r²SCAN+rVV10 run on Re(0001) with 3.8 Cl per nm² on its terrace, etch step *ReCl4 + *Cl → ReCl5(g) (the Re is an adatom, and takes Cl from the terrace), 1.05 nm² cell (remark: not checked against measurements; a higher saddle may lie on the way) finished: activation energy Ea = 0.73 eV, ETS − E_products(ads) = 0.22 eV
HSE06 (partly with r²SCAN force constants) + T-matrix and Boltzmann transport run on 4H-SiC (P63mc), Li on Si's site, 4H polytype, quasi-cubic (k) Si site, neutral, 3 unpaired electrons, averaged over directions (remark: the same calculation in r2SCAN missed its lab check; leaves out scattering by the defect's spin or reorientation; the change in the bonds probably reaches beyond the atoms calculated; from a small supercell, whose images affect the defect strongly) finished: lattice heat conductivity for 1 × 10¹⁷ defects per cubic centimetre at 300 K = 470 W m-1 K-1, κL at 300 K with 1 × 10¹⁸ defects/cm³ = 458 W m-1 K-1, lattice thermal conductivity κl (300 K, 1e19 defects/cm³) = 375 W m-1 K-1, κ_latt(300 K) at a defect concentration of 1×10²⁰ cm⁻³ = 192 W m-1 K-1
LAK on r²SCAN geometries run on amorphous indium zinc oxide with an atomic In:Zn ratio of 5:1, O atom (bonded to 2 In and 1 Zn at 1.89 to 2.08 Å), quenched sample no. 2, free of defects (remark: such values missed their lab check; a learned potential made the glass) finished: ¹⁷O C_Q = -4.61 MHz
r²SCAN-D4//ωB97X-D3(BJ) run on gas-phase dissociative ionization e⁻ + NiCp(allyl) → NiCp⁺ + allyl + 2 e⁻ (remark: not checked against measurements; the double hybrid and the other functionals disagree) finished: reaction threshold energy from thermochemistry at 0 K = 10.11 eV
rev-vdW-DF2 run on clean Cu(111) single-crystal surface, ordered monolayer of the phosphonic acid C11H25O3P (R-PO(OH)2 → RPO3H* + ½ H2, R = undecyl), molecular coverage 5.21 nm⁻², 2 per periodic cell (remark: this kind of calculation missed its lab check; such tilts were far too large) finished: tail tilt ⟨θ⟩ from the surface normal = 30 °
HSE06-D3(BJ)//r²SCAN+rVV10 run on fluorinated bixbyite In2O3(111), F areal density 3.4 × 10¹⁴ cm⁻², reaction In* + F* + Zn(C2H5)2(g) → In(C2H5)* + ZnF(C2H5)(g) at a top In atom (originally bonded to 3 O and 3 F), 1.78 nm^2 surface supercell (remark: not checked against measurements; a state may be metastable) finished: reaction energy of ligand uptake = 0.63 eV
r²SCAN+rVV10 run on amorphous InGaZnO4 with 6.9 OH per nm², reaction O-H* + O-Si(SiCl3)Cl2* → (O)2Si(SiCl3)Cl* + HCl (later ligand exchange; following O-H* + Si2Cl6 → O-Si(SiCl3)Cl2* + HCl; the grafted Si is bonded to one O of the surface; SiCl3 = trichlorosilyl), 1.16 nm² cell (remark: may be largely strain; one patch of a glass that a learned potential made) finished: Si–O distance for the bond formed in the reaction, in the product = 1.60 Å
DFT (r2SCAN) run on amorphous phase of In-Ga-Zn-O with 1:1:2 cation stoichiometry, O atom (bonded to 2 In and 2 Zn; 2.96 Å from the defect) at an O vacancy holding one H (charge +1; as H on metal; the missing O was bonded to 2 In and 2 Zn; nearest metals Zn at 1.8 Å, In at 2.1 Å, In at 2.3 Å, Zn at 2.5 Å and In at 3.1 Å) (remark: such values missed their lab check; a learned potential made the glass) finished: ¹⁷O C_Q = -3.94 MHz, quadrupole asymmetry parameter η = 0.17
r²SCAN+rVV10 run on Sr-doped antipolar orthorhombic Pbca HfO2 with 3.12% Sr on the cation sites and 1.56% charge-compensating O vacancies on the O sites, polar-phase (111) in-plane lattice, ε∥ = +1%, this phase in its lowest-energy epitaxial orientation, single quasirandom Hf31SrO63 supercell finished: average Bader charge of Sr = 1.60 e, average Bader charge of Hf = 2.73 e, average Bader charge of O = -1.37 e
scalar-relativistic r²SCAN run on isolated system of one neutral aluminum atom and one neutral indium atom, lowest of the calculated electronic states finished: E(next) − E(lowest) for the electron configurations found at R = 0.3 Å = 0.42 eV, E(next) − E(lowest) for the electron configurations found at R = 0.8 Å = 0.53 eV, E(next) − E(lowest) for the electron configurations found at R = 0.9 Å = 0.52 eV, E(next) − E(lowest) for the electron configurations found at R = 1.1 Å = 0.33 eV, E(next) − E(lowest) for the electron configurations found at R = 1.2 Å = 0.57 eV, E(next) − E(lowest) for the electron configurations found at R = 1.3 Å = 0.76 eV
r²SCAN+rVV10 run on clean 2×1-reconstructed Si(001) surface, gain peak (mostly the Si-H stretch of SiH bonded to three Si) in the infrared difference spectrum (after less before, reacting groups only, field normal to the surface, 20 cm-1 line width) of the step SiH3CH3(g) → SiH2CH3* + H* (at the two atoms of one dimer (bare Si and bare Si)), supercell cross-section 2.4 nm² (remark: the product may have lower forms) finished: harmonic vibrational wavenumber ν̃ = 2153 cm^-1
rev-vdW-DF2 run on single-layer MoS2 stacked on polar single-layer CuGaP2Se6, commensurate 2×2 on 1×1 cell with the polar layer strained, its dipole moment away from MoS2, contact on the side without Cu (remark: not checked against measurements) finished: Ev(MoS2) − Ev(polar layer) = -0.214 eV, MoS2 VBM with respect to the vacuum level below the polar layer = -5.735 eV, energy of the MoS2 conduction band minimum minus that of the polar layer = 0.633 eV, lowest conduction-band energy of MoS2 referred to the vacuum on the polar-layer side of the heterostructure = -4.002 eV
r²SCAN+rVV10 run on Ge:Hf0.5Zr0.5O2 in the antipolar Pbca phase, 6.25 cation% Ge, polar-phase (001) in-plane lattice, ε∥ = -3%, this phase in its lowest-energy epitaxial orientation, single quasirandom Hf15Zr15Ge2O64 supercell finished: ECN of Ge = 5.7, average bond length of Ge = 1.944 Å, ECN of Hf = 6.8, average bond length of Hf = 2.128 Å, ECN of Zr = 6.7, average bond length of Zr = 2.140 Å
ωB97M-V//ωB97X-D3(BJ) run on electron-attachment-induced fragmentation of vapor-phase MoF3Cl into MoF3⁻ and neutral Cl (remark: not checked against measurements; a ground state's spin is unsure) finished: reaction threshold energy from thermochemistry at 0 K = 2.06 eV
HSE06 on r²SCAN geometries run on amorphous In-Zn oxide (In:Zn = 1:3), O atom (bonded to 2 In and 2 Zn; 2.64 Å from the defect) at an O vacancy (charge +2; the missing O was bonded to 1 In and 4 Zn; nearest metals Zn at 2.0 Å, Zn at 2.0 Å, In at 2.3 Å, Zn at 2.8 Å and Zn at 2.9 Å) (remark: such values missed their lab check; a learned potential made the glass; the sign means little, as η is near 1) finished: ¹⁷O C_Q = -3.12 MHz
r²SCAN+rVV10 run on bare Ru(0001), C atom (in C4H11OSi; bonded to 2 H, O and C) of reacted SiMe3(OEt) (split into C4H11OSi (on Ru) and CH3 (on Ru)), coverage 0.99 per nm² (remark: other products may be lower) finished: length of the shortest carbon–hydrogen bond = 1.10 Å, largest bond length d(C–H) = 1.14 Å, r(C-O) = 1.39 Å, d_C-C = 1.51 Å, z − z(top heavy atom of the adsorbate-free surface) = 3.0 Å
ωB97M-V//ωB97X-D3(BJ) run on gas-phase dissociation SnMe2⁺ → SnMe + CH3⁺ (remark: not checked against measurements) finished: reaction energy for dissociation at 0 K = 4.44 eV
r²SCAN with spin–orbit coupling + Boltzmann transport with a constant relaxation time run on tetragonal strontium palladium phosphide (SrPd2P2) (I4/mmm, tetragonal), relaxed using the r2SCAN functional (remark: the same calculation in r2SCAN missed its lab check on Hall coefficients for a constant mean free path; the mean Hall coefficient's sign depends on the scattering that is assumed) finished: ordinary RH (B ∥ a, B → 0, 295 K) = -0.363 ×10⁻¹⁰ m³/C, 295 K low-field ordinary Hall coefficient (B along c, electrons negative, holes positive) = 0.389 ×10⁻¹⁰ m³/C, orientationally averaged weak-field ordinary Hall coefficient at 295 K = -0.113 ×10⁻¹⁰ m³/C
DFT (r2SCAN) run on amorphous phase of In-Ga-Zn-O with 1:3:6 cation stoichiometry, O atom (bonded to 1 In and 3 Zn; 3.06 Å from the defect) at interstitial H (charge -1; as a hydroxyl; nearest metals Zn at 2.5 Å, Zn at 2.6 Å, Zn at 2.7 Å, Ga at 2.8 Å and Ga at 2.8 Å) (remark: such values missed their lab check; a learned potential made the glass; metals trap two of the electrons, and in HSE06 such forms are almost never as stable as charge +1) finished: ¹⁷O C_Q = -1.74 MHz, quadrupole asymmetry parameter η = 0.74
LAK run on rhombohedral Y-Pd compound Y3Pd2 (R-3, rhombohedral), relaxed using the r2SCAN functional (remark: a lower, magnetic state may exist) finished: ρ₀λ product along a (constant mean free path approximation) = 31.4 ×10⁻¹⁶ Ω m², ρλ along the c axis at constant λ = 23.0 ×10⁻¹⁶ Ω m², ρ0λ from the directionally averaged conductivity in the constant-mean-free-path approximation = 28.0 ×10⁻¹⁶ Ω m²
one-shot HSE06 on r²SCAN+rVV10 orbitals and geometries run on freestanding HfO2 membrane with (001) faces and 6 cation layers, derived from the polar oIII polymorph (Pca2_1), c-axis polarization, 1×2 cell (52 Å²) containing 1 O vacancy and 2 Al in place of Hf, the dopants in the outermost cation plane on the P+ side, with 2 OH⁻ adsorbed on P+ and 2 H⁺ on P− (remark: the same calculation in r2SCAN+rVV10 missed its lab check; includes a lasting rearrangement of the host; the doped film is only metastable with the dopants in the middle) finished: Al segregation energy with respect to the middle of the slab (negative values favor segregation) = -0.591 eV per Al
r²SCAN-D4//ωB97X-D3(BJ) run on dissociative (e,2e) reaction of gas-phase AlH2F leading to neutral AlH2 and the F⁺ ion (remark: not checked against measurements) finished: reaction threshold energy from thermochemistry at 0 K = 24.17 eV
HSE06-D3(BJ)//r²SCAN+rVV10 run on amorphous SiO2 slab carrying 4.1 F atoms per nm² of surface, etch step (*O)2SiF2 + H2O(g) → (*O)SiF2(OH) + *OH (H2O breaking the Si-O back bond), attack on the 1.61 Å bond of the Si with pre-reaction bonds to F (1.56, 1.58 Å) and O (1.60, 1.61 Å), in a cell of 1.45 nm² (remark: r2SCAN+rVV10 missed its lab check on barriers; one patch of a glass that a learned potential made; one site of one small amorphous model; the surface is metastable, as it has a lower form) finished: ΔE‡ relative to the adsorbed reactants = 1.18 eV, barrier height relative to the separated reactants = 0.88 eV, reverse barrier = 0.92 eV, ΔE‡_overall (maximum of Ej − Ei with state j after state i) = 1.18 eV
DFT (r2SCAN) run on amorphous indium zinc oxide with an atomic In:Zn ratio of 1:1, O atom (bonded to 2 In and 1 Zn; 3.76 Å from the defect) at an O vacancy holding two H (charge +2; as one H on metal and a hydroxyl; the missing O was bonded to 4 In; nearest metals In at 1.9 Å, In at 2.2 Å, In at 2.3 Å, In at 2.3 Å and Zn at 3.5 Å) (remark: such values missed their lab check; a learned potential made the glass) finished: ¹⁷O C_Q = -3.10 MHz, quadrupole asymmetry parameter η = 0.78